Computed values

Calculations on AlRu in R-3m with DFT (PBE) yield a product of resistivity and electron mean free path along the c direction of 5.612 10⁻¹⁶ Ω m².

With DFT (PBEsol), we obtain for tetragonal CuAl in P4/mmm a product of resistivity and electron mean free path along the c direction of 6.007 10⁻¹⁶ Ω m².

Calculations on tetragonal PtAg in P4/mmm with DFT (PBEsol) yield a product of resistivity and electron mean free path along the c direction of 15.07 10⁻¹⁶ Ω m².

Calculations on tetragonal niobium carbide in I4/mmm with DFT (PBEsol) yield a product of resistivity and electron mean free path along the c direction of 7.055 10⁻¹⁶ Ω m².

With DFT (PBEsol), we obtain for tetragonal CuLi in P4/mmm a product of resistivity and electron mean free path along the c direction of 8.753 10⁻¹⁶ Ω m².

With DFT (PBEsol), we obtain for hcp magnesium in P6₃/mmc a product of resistivity and electron mean free path along the c direction of 9.124 10⁻¹⁶ Ω m².

Calculations on hexagonal close-packed zinc with DFT (PBEsol) yield a product of resistivity and electron mean free path along the c direction of 8.777 10⁻¹⁶ Ω m².

With DFT (PBEsol), we obtain for tetragonal titanium nitride in I4/mmm a product of resistivity and electron mean free path along the c direction of 5.905 10⁻¹⁶ Ω m².

Calculations on hexagonal beryllium in P6₃/mmc with DFT (PBEsol) yield a product of resistivity and electron mean free path along the c direction of 25.17 10⁻¹⁶ Ω m².

Calculations on L10 AgAu in P4/mmm with DFT (PBE) yield a product of resistivity and electron mean free path along the c direction of 10.29 10⁻¹⁶ Ω m² and an alloy formation energy referenced to the Fm-3m phases of gold and silver of -61.48 meV atom⁻¹.

Calculations on TiFe in R-3m with DFT (PBEsol) yield a product of resistivity and electron mean free path along the c direction of 19.61 10⁻¹⁶ Ω m².

With DFT (PBEsol), we obtain for SrCa2Hg3 in P-3m1 a product of resistivity and electron mean free path along the c direction of 13.37 10⁻¹⁶ Ω m² and a mixing energy relative to SrHg and CaHg in the Pm-3m structure of 12.21 meV atom⁻¹.